r2SCAN run on F at an O vacancy near the interface of a HfO2/SiO2 stack on Si(001), 0.1 Å inside the amorphous SiO2 layer from interface 1, the top (001) Si face (remark: one site in one model; the same calculation in HSE06 missed its lab check) finished: transition level above valence band of Si (+1/-1) = 0.60 eV